Within r²SCAN+rVV10, an α-SnWO4(010)/cubic ZnAl2O4(111) stack is found to have a smallest cross-interface atomic separation of 1.69 Å.
Pd(001)/GaAs(001) interface with Be on the Ga site (sheet concentration of 1.56×10¹⁴ atoms/cm²) was studied in HSE06 hybrid DFT (remark: a nearly equal site gives another shift; a lone dopant may differ; an idealized interface; the same calculation in r2SCAN failed its lab check on Si and Ge), where its Schottky barrier height for electrons equals 0.80 eV and its barrier height for hole injection from the contact equals 0.55 eV.
an a-SiO2/largely crystalline HfO2 stack with a dipole layer of 50% Ba/50% In oxide was studied in r2SCAN meta-GGA (remark: a learned potential made the glass), where its V_t shift equals -0.942 V, its thickness gain equals 2.740 Å and its relative energy per cation (crystalline oxide = 0) equals -0.677 eV.
Si→Al substitution at the PtSi(001)/Si(001) junction interface (sheet concentration of 0.84×10¹⁴ atoms/cm²) was studied in HSE06 hybrid DFT (remark: an idealized interface; the same calculation in r2SCAN failed its lab check), where its segregation energy relative to bulk silicon equals -2.23 eV, its segregation energy from bulk PtSi equals 0.18 eV, its partition energy in PtSi relative to Si equals -2.40 eV and its change in n-type Schottky barrier height (doped − undoped) equals -0.15 eV.
amorphous Al0.7Hf0.3O1.2N0.3 on monolayer MoS2 was studied in r²SCAN with hybrid band edges (remark: a learned potential made the glass; this method failed its lab check), where its conduction band offset (CBO, the insulator relative to the semiconductor) equals 2.07 eV and its valence band offset (VBO, barrier for holes) equals 1.207 eV.
Within HSE06 + spin-orbit coupling, the GaSb–AlPSb (Sb fraction 0.8125) heterointerface, pseudomorphic on GaSb(001) is found to have an electron barrier from the first layer into the second layer of 0.185 eV, a hole barrier from the first layer into the second layer of 0.534 eV, a calculated E_g(first layer) of 0.589 eV and a calculated E_g(second layer) of 1.307 eV.
double-layer TaCo2Te2 was studied in r²SCAN+rVV10, where its normal stiffness equals 54.5 GPa/nm, its shear stiffness K_s equals 13.7 GPa/nm and its interlayer gap d_gap (nucleus to nucleus) equals 3.543 Å.
P63/mmc WB2(0001) on I-42m Zr3GeO8(101) was studied in r²SCAN+rVV10, where its smallest cross-interface atomic separation equals 2.05 Å and its interface dipole equals 1.65 eV.
Within r2SCAN meta-GGA, a film of crystalline MoZrC2 on a-HfO2 (remark: a learned potential made the glass) is found to have a vacuum work function of the electrode cleaved from the insulator of 3.436 eV and a work of adhesion W_ad for rigid separation of 1.706 J/m2.
a LaNi5 contact to AlGaN2(000-1) was studied in r2SCAN meta-GGA, where its interfacial energy equals 1.42 J/m2.
Within r²SCAN+rVV10, I4/mmm MoSi2(001) on P-6c2 BaTiSi3O9(0001) is found to have a smallest cross-interface atomic separation of 1.64 Å and an interface dipole of -1.17 eV.
an orthorhombic Li2PdO2(001)/hexagonal YCuO2(10-10) heterostructure was studied in r²SCAN+rVV10 with HSE06 band edges, where its hole barrier from the film into the substrate equals -0.55 eV and its electron barrier from the substrate into the film equals -1.23 eV.
Within HSE06 + spin-orbit coupling, In0.8125Al0.1875Sb/In0.6875Al0.3125Sb on InAs0.0625Sb0.9375(001) is found to have an electron barrier from the first layer into the second layer of 0.118 eV, a hole barrier from the first layer into the second layer of 0.018 eV, a calculated E_g(first layer) of 0.361 eV and a calculated E_g(second layer) of 0.497 eV.
Within dielectric-dependent PBE0, a monolayer WSe2 channel with an a-HfO1.22N0.52 dielectric (remark: a learned potential made the glass; this method failed its lab check) is found to have a calculated band gap of the dielectric of 4.308 eV.
Within r²SCAN with HSE06's opening, amorphous SiO2/largely crystalline HfO2 with an oxide layer of 50% In and 50% Nb, at 10.9×10¹⁴ cations/cm² (remark: a learned potential made the glass; this method failed its lab check) is found to have a calculated slab band-gap energy of 4.000 eV.
a cubic Cu3NbSe4(100)/orthorhombic Cs2Se3(010) heterostructure was studied in r²SCAN+rVV10 with HSE06 band edges, where its hole barrier from the film into the substrate equals -0.54 eV and its electron barrier from the substrate into the film equals -0.03 eV.